Computed values

We ran PBEsol at r2SCAN's lattice on B on Ga's site next to Sn on Ga's site in wurtzite GaN (space group P63mc) (charge +1, C1 symmetry, local vibrational mode: the highest of 7) (remark: may lie within the host's longitudinal optical band) and found that its harmonic wavenumber ν̃ is 769 1/cm.

When Mg on Ga's site next to interstitial H in zinc-blende GaAs (space group F-43m) (charge 0, Cs symmetry, local vibrational mode: the 3rd highest of 5, shared by the defect's Mg and H) is calculated with HSE06 at r2SCAN's lattice (remark: the cell may be too small), the ω_harm (64-site cell, 1 k-point) is 410 1/cm.

When the band of the bend of SiH bonded to two Ge and Si (mixed with the twist of SiH2 bonded to C and Si; 3 modes per cell) at the reacting site after the step SiH3CH3(g) → SiH2CH3* + H* (at the two atoms of one dimer (bare Si and bare Si)) on 2×1 reconstruction of clean Si0.5Ge0.5(001) (2.5 nm² cell) is calculated with r2SCAN+rVV10 (remark: the product may have lower forms), the intensity-weighted centroid of the harmonic frequencies is 615 1/cm and the vibrational wavenumber in the harmonic approximation with hydrogen exchanged for deuterium is 460 1/cm.

When substitutional Li on the Al site paired with the H interstitial (Li_Al–H_i) in AlN (aluminum nitride) (charge -1, C3v symmetry, local vibrational mode: the highest of 2, mainly a stretch of N-H) is calculated with PBEsol at r2SCAN's lattice, the harmonic wavenumber ν̃ is 3445 1/cm.

We ran PBEsol on the band of the Si-O stretch of OH bonded to Si (mixed with the bend of OH bonded to Si; motion of the slab's own bonds; the lower in wavenumber of 2 such; one mode per cell) at the reacting site after the step O-MoCl4* + N2H4 → O-MoCl3(NHNH2)* + HCl (earlier: MoCl5 binds at O-H and loses Cl as HCl) on (101)-oriented alpha-cristobalite SiO2 with 4.9 Q3 Si-OH surface sites per nm² (1.6 nm² cell) (remark: such values missed their lab check in r2SCAN+rVV10; the product may have lower forms) and found that its band position (harmonic approximation) is 920 1/cm.

We ran PBEsol on the band of the Ge-Cl stretch of Cl bonded to Ge (one mode per cell) at the reacting site after the step SiHCl3(g) → SiHCl2* + Cl* (at two bonded surface atoms (bare Ge and bare Ge)) on otherwise H-covered Si(110) (1.3 nm² cell) (remark: the product may have lower forms) and found that its band position (harmonic approximation) is 358 1/cm.

We ran r2SCAN on substitutional Y on the La site paired with an O interstitial (Y_La–O_i) in hexagonal lanthanum(III) oxide (charge 0, at a 6-fold site of O, C1 symmetry, local vibrational mode: the only one, mainly a stretch of O-O) (remark: its lab check passed, but had no case like this) and found that its harmonic wavenumber ν̃ is 928 1/cm, its harmonic LVM frequency with the defect's ¹⁶O replaced by ¹⁸O is 901 1/cm and its harmonic wavenumber after ¹⁶O → ¹⁸O isotope substitution at an O site 1.46 Å from the defect O atom is 902 1/cm.

We ran rev-vdW-DF2 on the band of the C-C stretch of CH2 bonded to two C (mixed with the bend of CH bonded to two C and Ru; one mode per cell) at the reacting site after the step Ru(chd)(CO)3 → Ru(chd)(CO)2* + CO (chd = 1,3-cyclohexadiene) on hydroxylated α-Al2O3(0001) with a bridging OH density of 15.3 nm⁻² (1.4 nm² cell) (remark: such values missed their lab check in r2SCAN+rVV10; the product may have lower forms) and found that its band position (harmonic approximation) is 871 1/cm.

When a P vacancy paired with the H interstitial (V_P–H_i) in GaP (gallium(III) phosphide) (charge 0, C2v symmetry, local vibrational mode: the 3rd highest of 3, a bend or wag of H across its bonds to Ga and Ga) is calculated with RPBE at r2SCAN's lattice (remark: the cell may be too small; may depend on the cell's size and k-points), the harmonic wavenumber ν̃ is 659 1/cm.

We ran PBEsol at r2SCAN's lattice on substitutional Ag on the Zn site paired with the Li interstitial (Ag_Zn–Li_i) in ZnO (zinc(II) oxide) (charge +1, Cs symmetry, local vibrational mode: the 2nd highest of 5) (remark: its lab check passed, but had no case like this; may lie within the host's longitudinal optical band) and found that its harmonic wavenumber ν̃ is 579 1/cm.

We ran r2SCAN+rVV10 on a loss peak (mostly the umbrella of CH3 bonded to Mo and Si) in the infrared difference spectrum (after less before, reacting groups only, field normal to the surface, 20 cm-1 line width) of the step Cl* + SiMe3* → SiMe3Cl (earlier: SiMe3Cl dissociates at its bond to Cl) on clean (110) surface of molybdenum (1.1 nm² cell) (remark: such values missed their lab check in r2SCAN+rVV10; the product may have lower forms) and found that its band position (harmonic approximation) is 1342 1/cm.

When the band of the antisymmetric N-C stretch of CH3 bonded to N (one mode per cell) at the reacting site after the step N-H* + SiMe3(NMe2) → N-SiMe2(NMe2)* + CH4 on β-Si3N4(0001) covered with NH2 (6.0 nm⁻²) and NH (6.0 nm⁻²) (1.5 nm² cell) is calculated with rev-vdW-DF2 (remark: such values missed their lab check in r2SCAN+rVV10; the product may have lower forms), the band position (harmonic approximation) is 1160 1/cm.

We ran PBEsol at r2SCAN's lattice on Mo on In's site next to interstitial O in bixbyite In2O3 (space group Ia-3) (charge 0, C1 symmetry, local vibrational mode: the 3rd highest of 6, mostly of atoms other than the defect's O) (remark: its lab check passed, but had no case like this) and found that its harmonic wavenumber ν̃ is 651 1/cm.

When the band of the rock of CH2 bonded to C and Zn (one mode per cell) at the reacting site after the step ZnEt2 → ZnEt* + Et* on clean (0001) surface of ruthenium (1.0 nm² cell) is calculated with rev-vdW-DF2 (remark: such values missed their lab check in r2SCAN+rVV10; the product may have lower forms), the band position (harmonic approximation) is 596 1/cm.

When the band of the bend of OH bonded to Ga and In (mixed with the W-F stretch of F bonded to W; the 4th highest in wavenumber of 4 such; one mode per cell) at the reacting site after the step O-H* + O-WF5* → (O)2WF4* + HF (earlier: WF6 binds at O-H and loses F as HF) on amorphous InGaZnO4 with 6.9 OH/nm² (1.2 nm² cell) is calculated with r2SCAN+rVV10 (remark: such values missed their lab check in r2SCAN+rVV10; one small patch, and a learned potential made the glass; the product may have lower forms), the band position (harmonic approximation) is 602 1/cm.

We ran HSE06 at r2SCAN's lattice on C on O's site next to interstitial H in HfO2 (space group Pca21) (charge +1, at a 3-fold site of O, C1 symmetry, local vibrational mode: the highest of 4, mainly a stretch of C-H) and found that its harmonic wavenumber ν̃ is 3084 1/cm.

We ran RPBE at r2SCAN's lattice on Ge at a substitutional site paired with a C interstitial (Ge_C–C_i) in cubic diamond (carbon) (charge -1, Cs symmetry, local vibrational mode: the 3rd highest of 5 found about its light atoms, mostly of atoms other than the defect's C) (remark: the defect has a further local mode, which wasn't calculated) and found that its harmonic wavenumber ν̃ is 1448 1/cm.

We ran RPBE at r2SCAN's lattice on substitutional Si on the In site paired with a Ga vacancy (Si_In–V_Ga) in CuAu-type In0.5Ga0.5As (In and Ga in alternate (001) planes (the real alloy is mostly random), charge -2, C1 symmetry, local vibrational mode: the highest of 3) and found that its ω_harm (64-site cell, 1 k-point) is 379 1/cm.

When the band of the in-plane vibration of H bonded to three Rh (the higher in wavenumber of 2 such; one mode per cell) at the reacting site before the step F* + H* → HF (earlier: HF dissociates at a bond to H) on clean (111) surface of rhodium (1.0 nm² cell) is calculated with r2SCAN+rVV10 (remark: such values missed their lab check in r2SCAN+rVV10), the band position (harmonic approximation) is 799 1/cm and the vibrational wavenumber in the harmonic approximation with hydrogen exchanged for deuterium is 565 1/cm.

We ran rev-vdW-DF2 on the band of the rock of CH3 bonded to N (the lower in wavenumber of 2 such; 3 modes per cell) at the reacting site after the step SiMe3(NMe2) → SiMe3* + NMe2* on uncovered InP(110) (1.5 nm² cell) (remark: the product may have lower forms) and found that its intensity-weighted centroid of the harmonic frequencies is 1082 1/cm.

When substitutional Si on the Hf site paired with substitutional Sr on the Hf site (Si_Hf–Sr_Hf) in ordered Hf0.5Zr0.5O2 (space group Pc, monoclinic) (polar orthorhombic phase, Hf and Zr in alternate (001) planes, charge -2, C1 symmetry, local vibrational mode: the highest of 3) is calculated with HSE06 at r2SCAN's lattice (remark: its lab check passed, but had no case like this), the harmonic wavenumber ν̃ is 891 1/cm.

We ran r2SCAN on C on O's site next to Mg on Zr's site in monoclinic ZrO2 (space group P21/c) (charge 0, at a 3-fold site of O, C1 symmetry, local vibrational mode: the only one, mainly a stretch of O-C) (remark: its lab check passed, but had no case like this) and found that its harmonic wavenumber ν̃ is 1235 1/cm, its harmonic vibrational wavenumber after ¹²C → ¹³C isotopic substitution of the defect's C is 1206 1/cm and its harmonic LVM frequency with one ¹⁶O located 1.32 Å from the defect C replaced by ¹⁸O is 1208 1/cm.

We ran rev-vdW-DF2 on the band of the W-O stretch of O bonded to Mo and W (mixed with the Mo-O stretch of O bonded to Mo and W; one mode per cell) at the reacting site after the step MoO2Cl2 → MoOCl2* + O* on clean (110) surface of tungsten (1.1 nm² cell) (remark: such values missed their lab check in r2SCAN+rVV10; the product may have lower forms) and found that its band position (harmonic approximation) is 441 1/cm.

We ran PBEsol on substitutional P on the S site paired with a Mo vacancy (P_S–V_Mo) in molybdenite (molybdenum(IV) sulfide) (space group P63/mmc, hexagonal) (2H polytype, at the measured lattice, charge -3, C1 but nearly Cs symmetry, local vibrational mode: the 2nd highest of 2, in a phonon gap) (remark: its lab check passed, but had no case like this; the structure may be metastable in r2SCAN) and found that its harmonic wavenumber ν̃ is 258 1/cm.